W2Mo8Cr (space group C2/m, #12) by r2SCAN => magnetic moment per atom 0.00 μ_B/atom
Sc5Pt4Si6 (space group Immm) by r2SCAN => electronic density of states N(EF) with SO coupling 0.27 per eV per atom, atomization energy per atom with SOC 5.71 eV atom⁻¹
TlCdSeCl (space group P3m1, #156) by HSE06 => computed minimum vertical gap between the valence and conduction bands 2.41 eV, computed band-gap energy (incl. SOC) 2.19 eV, computed lowest direct energy gap with spin–orbit effects 2.30 eV
Ta3Zn2N (space group P4132, #213) by r2SCAN => ε1 at 633 nm 4.8, imaginary dielectric function ε2(633 nm) 26
LaCuAgZn3 (space group P-6m2, #187) by r2SCAN => Cu quadrupolar coupling magnitude 17.5 MHz, highest Cu NQR frequency 8.73 MHz, electric field gradient Vzz at Ag -6.89 ×10²¹ V/m², silver electric field gradient (EFG) asymmetry parameter 0.00, electric field gradient Vzz at Zn -3.11 ×10²¹ V/m², zinc electric field gradient (EFG) asymmetry parameter 0.27
K3HoSi3O9 (space group Pmn21, #31) by r2SCAN => ΔHf -2.96 eV atom⁻¹
LaAg8Sn3 (space group P3m1, #156) by r2SCAN => ΔHf -0.05 eV atom⁻¹
BaCaAu2In2 (space group P-3m1) by r2SCAN => ΔHf -0.73 eV atom⁻¹